Computed values

intermetallic MoAl2 (space group P4/mmm), -0.75% biaxial strain in the (001) plane by r2SCAN meta-GGA => lowest optical phonon frequency at Γ (imaginary shown as negative) 161.7 cm-1
NaLiNb2O6 (sodium lithium niobium oxide) (space group R3), at 8 GPa by DFT (PBEsol) => lowest optical phonon frequency at Γ (imaginary shown as negative) 136.4 cm-1, ε_∞ (isotropic average) 5.535, n_∞ (orientational average) 2.353, optical birefringence (extraordinary minus ordinary) -0.030
CuAsCl4 (space group C2/m) by DFT-LDA => lowest optical phonon frequency at Γ (imaginary shown as negative) -53.02 cm-1
CsRbClI (space group R3m) by DFT (PBE) => lowest optical phonon frequency at Γ (imaginary shown as negative) 45.36 cm-1, ε_∞ (isotropic average) 2.561, n_∞ (orientational average) 1.600, optical birefringence (extraordinary minus ordinary) -0.003
ordered VS1.75Se0.25 (space group R3m) by PET-OMat-S (machine-learned potential) => lowest optical phonon frequency at Γ (imaginary shown as negative) 81.76 cm-1
C15 YIr2 (space group Fd-3m), -0.5% biaxial strain in the (001) plane by MACE-MPA-0 (machine-learned potential) => lowest optical phonon frequency at Γ (imaginary shown as negative) 76.91 cm-1
ordered Si0.5Ge0.5 (space group P-3m1), +4.5% biaxial strain in the (0001) plane by GFN1-xTB (tight binding) => lowest optical phonon frequency at Γ (imaginary shown as negative) 41.74 cm-1
Ag3SBr (space group R32) by DFT-LDA => lowest optical phonon frequency at Γ (imaginary shown as negative) -58.24 cm-1
cubic HfO2 (space group Fm-3m) by PET-MAD-S 1.6 (machine-learned potential) => lowest optical phonon frequency at Γ (imaginary shown as negative) 227.2 cm-1
wurtzite MgO (space group P63mc) by PET-OMat-S (machine-learned potential) => lowest optical phonon frequency at Γ (imaginary shown as negative) 185.2 cm-1
K2SiF6 (space group Fm-3m), -0.5% biaxial strain in the (111) plane by DFT-LDA => lowest optical phonon frequency at Γ (imaginary shown as negative) 80.74 cm-1, ε_∞ (isotropic average) 2.027, n_∞ (orientational average) 1.424, optical birefringence (extraordinary minus ordinary) 0.000 [lab value: unstrained K2SiF6 (hieratite, Fm-3m): refractive index 1.34 (at 589 nm)]
AlB5N3P3 (space group C2) by PET-OMat-S+D3(BJ) (machine-learned potential) => lowest optical phonon frequency at Γ (imaginary shown as negative) -53.24 cm-1
In3Al2N4Sb (space group Cm) by DFT (PBEsol) => lowest optical phonon frequency at Γ (imaginary shown as negative) 63.64 cm-1
Ta3V8W (space group R3m) by PET-OMat-S (machine-learned potential) => lowest optical phonon frequency at Γ (imaginary shown as negative) 88.68 cm-1
AlN (aluminum nitride) by WC => lowest optical phonon frequency at Γ (imaginary shown as negative) 235.5 cm-1
GaS (gallium sulfide) (space group R-3m), -1.2% biaxial strain in the (0001) plane by DFT-LDA => lowest optical phonon frequency at Γ (imaginary shown as negative) 73.01 cm-1